As measured, unstrained O2Zr (tetragonal, P42/nmc) has a static permittivity of 26 (ceramic, 298 K, at 100 kHz). We ran DFT-PBEsol on rutile-type O<sub>2</sub>Zr (+0.5% biaxial strain in the (001) plane) and found that its ε<sub>s</sub> is 36.